Calculated properties

Calculations on Ag2Cr2AsS6 (C2/m, monoclinic) with r²SCAN yield a field gradient Vzz (As) of -2.87 ×10²¹ V/m², a field gradient's asymmetry (As) of 0.18, a quadrupole coupling size (As) of 21.6 MHz and a highest NQR line (As) of 10.9 MHz.
Calculations on potassium copper iron fluoride (K2Cu3FeF12) (P1, triclinic) with r2SCAN+U yield an electrons per atom (filled shells, F 2p) of 5.7 and a band centre from the valence band top (filled shells, F 2p) of -2.98 eV.
Calculations on BaIn2Sn2 intermetallic (I4/mmm, tetragonal) with r²SCAN yield a resistivity times mean free path along worst axis of 83.5 ×10⁻¹⁶ Ω m².
Calculations on CaSiF6 (Fm-3m, cubic) with HSE06 yield a calculated band gap of 9.72 eV.
With r²SCAN, we obtain for hafnium zinc oxide (Hf3ZnO) (Cmcm, orthorhombic) an electrons per atom (filled shells, Hf 5d) of 3.1, a band centre from the Fermi level (filled shells, Hf 5d) of -2.17 eV, an electrons per atom (filled shells, Zn 3d) of 9.9, a band centre from the Fermi level (filled shells, Zn 3d) of -7.38 eV, an electrons per atom (filled shells, O 2p) of 4.8 and a band centre from the Fermi level (filled shells, O 2p) of -7.76 eV.
Calculations on MnTaV2O8 (Cmmm) with r2SCAN+U yield a quadrupole coupling size (Ta) of 1361 MHz, a highest NQR line (Ta) of 277 MHz, a field gradient Vzz (V) of 5.02 ×10²¹ V/m², a field gradient's asymmetry (V) of 0.78, a quadrupole coupling size (V) of 6.32 MHz and a highest NQR line (V) of 1.26 MHz.
Calculations on La3RhAg2 (Cmmm) with r²SCAN yield a nearest neighbours (La–Rh) of 2.90 Å and a nearest neighbours (La–Ag) of 3.18 Å.
With r2SCAN+rVV10, we obtain for lanthanum yttrium antimonide (LaY4Sb5) (Immm, orthorhombic) a bulk modulus of 64 GPa.
With HSE06, we obtain for NaScAt4 (P2/m, monoclinic) a calculated least direct gap of 2.14 eV, a calculated band gap with spin-orbit coupling of 1.28 eV and a calculated least direct gap with spin-orbit coupling of 1.28 eV.
With r²SCAN, we obtain for Rh4CuAl5 (P4/mmm) an electrons per atom (filled shells, Rh 4d) of 8.5, a band centre from the Fermi level (filled shells, Rh 4d) of -3.51 eV, an electrons per atom (filled shells, Cu 3d) of 9.7, a band centre from the Fermi level (filled shells, Cu 3d) of -4.11 eV, an electrons per atom (filled shells, Al 3p) of 2.1 and a band centre from the Fermi level (filled shells, Al 3p) of -4.73 eV.
Calculations on cesium strontium vanadium iodide (CsSrVI6) (C2, monoclinic) with r2SCAN+U+rVV10 yield an electron density of states mass of 5.0 m_e, an effective density of conduction states at 300 K of 2.8e+20 per cm³, a distance to the next conduction band of its spin of 1.01 eV, a distance to the conduction bottom of the other spin of 1.30 eV, a hole mass of 4.9 m_e and a hole density of states mass of 3.7 m_e.
With r²SCAN, we obtain for Hf2AuC (P63/mmc) a formation energy of -0.78 eV per atom.
Calculations on Ag4SbTe4 (C2/m) with r2SCAN+rVV10 yield a mean interband ε2 from 800 to 2500 nm of 14.
Calculations on BaPd2Si (Pnma) with r²SCAN yield an interband ε2 (0.5 eV) of 41, an interband ε2 (0.75 eV) of 22, an interband ε2 (1 eV) of 20, an interband ε2 (1.25 eV) of 21, an interband ε2 (1.5 eV) of 23 and an interband ε2 (2 eV) of 15.
Calculations on PbFeZr(PO4)3 (R3c, rhombohedral) with r2SCAN+U yield a volume of 14.2 Å³ per atom.
With r²SCAN, we obtain for V2MoCr intermetallic (R-3m, rhombohedral) a nearest neighbours (V–Cr) of 2.57 Å and a nearest neighbours (V–Mo) of 2.57 Å.